| compound | space group | system | method | remark | highest phonon wavenumber at q = 0 (without LO–TO splitting) [cm-1] |
|---|---|---|---|---|---|
| KNa₂AsO₄ | I4̄2m, tetragonal | - | MACE-MPA-0 (machine-learned potential) | without LO-TO splitting | 751 |
| Co2NiSn | P4/mmm | on the lattice of Co2NiGa | MACE-MPA-0 (machine-learned potential) | without LO-TO splitting | 306 |
| Cd₄SnTe₅ | Imm2, orthorhombic | - | PET-OMat-S (machine-learned potential) | without LO-TO splitting | 141 |
| ordered In₀.₈Ga₀.₂Sb₀.₈As₀.₂ | I4̄m2, tetragonal | - | MACE-MPA-0 (machine-learned potential) | without LO-TO splitting | 195 |
| Ca₂NbN₃ | C2/c, monoclinic | - | PET-MAD-S 1.6 (machine-learned potential) | without LO-TO splitting | 888 |
| MoIr3Co2 | C2/m | - | MACE-MPA-0 (machine-learned potential) | without LO-TO splitting | 190 |
| ordered SnTe₀.₂₅S₁.₇₅ | P3m1, trigonal | biaxial ε∥ = +1.5%, (0001) plane | MACE-MPA-0+D3(BJ) (machine-learned potential) | without LO-TO splitting | 299 |
| Mg₃Cd₃Se₄Te₂ | P3m1, trigonal | - | DFT (PBEsol) | without LO-TO splitting | 314 |
| Sr2SnF8 | C2/m | - | PET-MAD-S 1.6+D3(BJ) (machine-learned potential) | without LO-TO splitting | 619 |
| Y₂Mn₃CoSi₄ | P4̄m2, tetragonal | - | PET-OMat-S (machine-learned potential) | without LO-TO splitting | 402 |
| AlGa | Cmcm | - | SG4 | without LO-TO splitting | 282 |
| Hg₇S₃Te₄ | R3m, rhombohedral | - | SevenNet-0 (machine-learned potential) | without LO-TO splitting | 243 |
| KGdSSe | R3m, rhombohedral | - | DFT (PBEsol) | without LO-TO splitting | 233 |
| C₂₂F₁₄ | C2/m, monoclinic | external pressure of 8 GPa | r²SCAN+D3(BJ) | without LO-TO splitting | 2346 |
| Ba₃Y₂MoO₉ | P3̄m1, trigonal | - | PET-OMat-S (machine-learned potential) | without LO-TO splitting | 744 |
| Ni₃Tl₂SeS | R3m, rhombohedral | - | DFT (r2SCAN) | without LO-TO splitting | 385 |
| Hg₃STe₂ | Imm2, orthorhombic | - | DFT (r2SCAN) | without LO-TO splitting | 238 |
| YSc₂As₃ | I4/mmm, tetragonal | - | PET-OMAD-S (machine-learned potential) | without LO-TO splitting | 233 |
| BaPtP6 | C2/m | - | DFT (PBEsol) | without LO-TO splitting | 472 |
| ordered Sr₀.₅Ca₀.₅SO₄ | R3̄, rhombohedral | - | SevenNet-l3i5 (machine-learned potential) | without LO-TO splitting | 1104 |
| MgBeZn₂S₄ | I4̄2m, tetragonal | - | MACE-MPA-0 (machine-learned potential) | without LO-TO splitting | 469 |
| SrBiFeTiO₆ | R3, rhombohedral | - | DFT (PBEsol) | not the ground state; without LO-TO splitting | 721 |
| Pb₂H₃Cl | P3̄m1, trigonal | - | DFT (PBEsol) | without LO-TO splitting | 856 |
| YMn₂Al₂ | I4/mmm, tetragonal | - | MACE-MPA-0 (machine-learned potential) | not the ground state; without LO-TO splitting | 336 |
| BiSb₃P₄Se₄ | P1, triclinic | - | MACE-MPA-0+D3(BJ) (machine-learned potential) | without LO-TO splitting | 326 |
| K₂MgBr₂Cl₂ | I4/mmm, tetragonal | - | DFT (PBEsol) | without LO-TO splitting | 299 |
| Hf2MnFeIr2Al2 | P-4m2 | - | r²SCAN+rVV10 | doubtful; without LO-TO splitting | 318 |
| PtCuAl₃ | I4mm, tetragonal | - | PET-OMat-S (machine-learned potential) | without LO-TO splitting | 401 |
| hcp Ni | P63/mmc | -2% biaxial strain in the (10-10) plane | DFT (PBEsol) | without LO-TO splitting | 329 |
| BaAl₄ | I4/mmm, tetragonal | biaxial ε∥ = -1.5%, (001) plane | DFT (PBEsol) | without LO-TO splitting | 342 |
| Pb3CdTe4 | P-43m | - | SevenNet-l3i5 (machine-learned potential) | without LO-TO splitting | 108 |
| Ir2PtCu | P4/mmm | - | DFT (PBEsol) | without LO-TO splitting | 242 |